crystal; space group; case; method; remark; result
Pt2Ni3B2; C2/m, no. 12; at 4.5 GPa; r2SCAN; -; cell volume per atom 10.3 A^3/atom
CsCl-type PdAl; -; -; rMS-RPBEl; -; cell volume per atom 14.3 A^3/atom
9R-barium metasilicate; -; (0001)-plane biaxial strain: +0.75%; HSE06; -; electron effective mass 0.40 mₑ
Y2Os2CGe2; C2/m; -; r2SCAN+rVV10; -; mean density of states in a window of roughly ±0.2 eV centred on E_F 0.337 states/eV per atom
Sc5HfCu4; P4/mmm, no. 123; -; AM05; doubtful: it includes the strain energy of another functional's geometry; enthalpy of formation -0.17 eV per atom
VPt2; I41/amd, no. 141; constrained to the MnPt2 lattice; PBEsol; -; mean density of states in a window of roughly ±0.4 eV centred on E_F 1.047 states/eV per atom
W2Co3PtNi2; Pmm2, no. 25; [001] axis strained uniaxially by +0.75%; PET-OMat-S (machine-learned potential); -; cell volume per atom 12.5 A^3/atom
Sn2Ge2Si3; R3m; +0.8% biaxial strain in the (0001) plane; HSE06; -; computed electronic band gap 0.00 eV